Simulation summary

Compound & Symmetry & Theory & Result \\
\hline
NiVTa & No. 38 & r²SCAN & imaginary dielectric function ε$_{2}$ (interband only) at 3 eV 20; imaginary dielectric function ε$_{2}$ (interband only) at 5 eV 13 \\
Al$_{3}$Cu$_{13}$ & No. 38 & r²SCAN & imaginary dielectric function ε$_{2}$ (interband only) at 0.5 eV 100; imaginary dielectric function ε$_{2}$ (interband only) at 0.75 eV 32; imaginary dielectric function ε$_{2}$ (interband only) at 1 eV 15; imaginary dielectric function ε$_{2}$ (interband only) at 1.25 eV 8.0; imaginary dielectric function ε$_{2}$ (interband only) at 1.5 eV 5.3; imaginary dielectric function ε$_{2}$ (interband only) at 2 eV 4.0 \\
Ni$_{4}$MgLa$_{2}$Sb$_{3}$ & No. 115 & r²SCAN & imaginary dielectric function ε$_{2}$ (interband only) at 0.5 eV 60; imaginary dielectric function ε$_{2}$ (interband only) at 0.75 eV 29; imaginary dielectric function ε$_{2}$ (interband only) at 1 eV 21; imaginary dielectric function ε$_{2}$ (interband only) at 1.25 eV 16; imaginary dielectric function ε$_{2}$ (interband only) at 1.5 eV 13; imaginary dielectric function ε$_{2}$ (interband only) at 2 eV 15 \\
CoPdAl2 & P4/mmm & r²SCAN & imaginary dielectric function ε$_{2}$ (interband only) at 3 eV 11; imaginary dielectric function ε$_{2}$ (interband only) at 5 eV 7.8 \\
Au$_{3}$MgCa$_{2}$ & No. 164 & r²SCAN & imaginary dielectric function ε$_{2}$ (interband only) at 3 eV 3.6; imaginary dielectric function ε$_{2}$ (interband only) at 5 eV 4.3 \\
LaRh3C & Pm-3m & r²SCAN & imaginary dielectric function ε$_{2}$ (interband only) at 0.5 eV 14; imaginary dielectric function ε$_{2}$ (interband only) at 0.75 eV 24; imaginary dielectric function ε$_{2}$ (interband only) at 1 eV 22; imaginary dielectric function ε$_{2}$ (interband only) at 1.25 eV 21; imaginary dielectric function ε$_{2}$ (interband only) at 1.5 eV 19; imaginary dielectric function ε$_{2}$ (interband only) at 2 eV 23 \\
InPd$_{2}$Te$_{3}$ & No. 164 & r2SCAN+rVV10 & imaginary dielectric function ε$_{2}$ (interband only) at 3 eV 10; imaginary dielectric function ε$_{2}$ (interband only) at 5 eV 4.8 \\
Fe$_{3}$Sb & No. 225 & r²SCAN & imaginary dielectric function ε$_{2}$ (interband only) at 3 eV 14; imaginary dielectric function ε$_{2}$ (interband only) at 5 eV 6.4 \\
Ga$_{5}$CoHf & No. 123 & r²SCAN & imaginary dielectric function ε$_{2}$ (interband only) at 0.5 eV 35; imaginary dielectric function ε$_{2}$ (interband only) at 0.75 eV 28; imaginary dielectric function ε$_{2}$ (interband only) at 1 eV 20; imaginary dielectric function ε$_{2}$ (interband only) at 1.25 eV 22; imaginary dielectric function ε$_{2}$ (interband only) at 1.5 eV 24; imaginary dielectric function ε$_{2}$ (interband only) at 2 eV 19 \\
Ti$_{2}$N$_{2}$S & No. 194 & r²SCAN & imaginary dielectric function ε$_{2}$ (interband only) at 3 eV 14; imaginary dielectric function ε$_{2}$ (interband only) at 5 eV 9.3 \\
TiZr$_{3}$C$_{2}$Sb$_{2}$ & No. 156 & r²SCAN & imaginary dielectric function ε$_{2}$ (interband only) at 0.5 eV 41; imaginary dielectric function ε$_{2}$ (interband only) at 0.75 eV 35; imaginary dielectric function ε$_{2}$ (interband only) at 1 eV 29; imaginary dielectric function ε$_{2}$ (interband only) at 1.25 eV 26; imaginary dielectric function ε$_{2}$ (interband only) at 1.5 eV 28; imaginary dielectric function ε$_{2}$ (interband only) at 2 eV 17 \\
Ca3In4Sn & Cmcm & r²SCAN & imaginary dielectric function ε$_{2}$ (interband only) at 3 eV 15; imaginary dielectric function ε$_{2}$ (interband only) at 5 eV 4.5 \\
InPt$_{2}$Mg$_{2}$ & No. 15 & r²SCAN & imaginary dielectric function ε$_{2}$ (interband only) at 0.5 eV 83; imaginary dielectric function ε$_{2}$ (interband only) at 0.75 eV 57; imaginary dielectric function ε$_{2}$ (interband only) at 1 eV 42; imaginary dielectric function ε$_{2}$ (interband only) at 1.25 eV 26; imaginary dielectric function ε$_{2}$ (interband only) at 1.5 eV 17; imaginary dielectric function ε$_{2}$ (interband only) at 2 eV 13 \\
SnAl$_{3}$Pd$_{4}$La$_{2}$ & No. 115 & r²SCAN & imaginary dielectric function ε$_{2}$ (interband only) at 3 eV 5.3; imaginary dielectric function ε$_{2}$ (interband only) at 5 eV 6.5 \\
Ga$_{2}$Pt$_{2}$La & No. 129 & r²SCAN & imaginary dielectric function ε$_{2}$ (interband only) at 0.5 eV 76; imaginary dielectric function ε$_{2}$ (interband only) at 0.75 eV 50; imaginary dielectric function ε$_{2}$ (interband only) at 1 eV 42; imaginary dielectric function ε$_{2}$ (interband only) at 1.25 eV 23; imaginary dielectric function ε$_{2}$ (interband only) at 1.5 eV 15; imaginary dielectric function ε$_{2}$ (interband only) at 2 eV 12 \\
NbPd4Ge & C2/c & r²SCAN & imaginary dielectric function ε$_{2}$ (interband only) at 0.5 eV 57; imaginary dielectric function ε$_{2}$ (interband only) at 0.75 eV 41; imaginary dielectric function ε$_{2}$ (interband only) at 1 eV 35; imaginary dielectric function ε$_{2}$ (interband only) at 1.25 eV 35; imaginary dielectric function ε$_{2}$ (interband only) at 1.5 eV 30; imaginary dielectric function ε$_{2}$ (interband only) at 2 eV 26 \\